Calculated properties

Calculations on the reaction OH* + tBuOH → OtBu* + H2O (surface group's replacement) on OH-terminated anatase TiO2(001) with 4.7 terminal OH groups per nm² (A = 1.28 nm² per surface cell) with r2SCAN+rVV10 (remark: not checked against measurements) yield an E_a (relative to the adsorbed state) of 0.33 eV, an apparent activation energy (TS relative to the separated reactants) of -0.61 eV, a reverse activation barrier measured from the adsorbed final state of 0.17 eV and an overall energy barrier including desorption (largest rise from any state to a later one) of 0.56 eV.
Calculations on the zinc-carbon pair (Zn(Al)–C(Al)) in corundum (alumina) (charge -1, spin 1/2, about C1 symmetry, nucleus: Al with 6 O at 1.75 to 2.12 Å, 3.09 Å from the atom with the most spin) with HSE06 (remark: the sign means little, as η is near 1) yield a ²⁷Al C_Q of -7.80 MHz and an asymmetry parameter η of 0.90.
Calculations on the silicon-magnesium pair (Si(N)–Mg(Si)) in β-silicon nitride (space group P63/m, No. 176) (N site, CN = 3 (Si), d_avg = 1.73 Å, M = 1 μB (q = 0), 0 μB (q = -1), metastable at q = 0) with HSE06 (remark: it has rearranged away from the named sites; such values missed their lab check) yield a Franck–Condon shift d_FC in charge state 0, from the geometry of charge state -1 of 1.05 eV, a Huang–Rhys factor in charge state 0, starting from the geometry of charge state -1 of 30, an effective phonon energy at charge 0, 0/-1 configuration coordinate of 30 meV, a Franck–Condon shift d_FC in charge state -1, from the geometry of charge state 0 of 1.02 eV, a Huang–Rhys factor in charge state -1, starting from the geometry of charge state 0 of 27 and an effective phonon energy at charge -1, 0/-1 configuration coordinate of 32 meV.
Calculations on a tetragonal P42/nmc HfO2 (100) film sandwiched between Ru(0001) electrodes under short-circuit conditions (8 cation planes thick, clamped to the polar phase's lattice, pseudocubic indices, fourfold axis in the plane along the polar phase's long axis, hcp Ru strained to fit the film, abrupt single-domain model) with r2SCAN+rVV10 (remark: not checked against measurements; the electrode is strained by up to 6.4%; the film's middle turned polar) yield an out-of-plane polarization P_z of the film's central structure, evaluated at zero field with cubic fluorite as the reference of 50.7 μC cm⁻², an electric displacement at the centre of the film of 49.7 μC cm⁻² and a relative change in out-of-plane lattice spacing from bulk to film center at the same in-plane lattice of -0.1 %.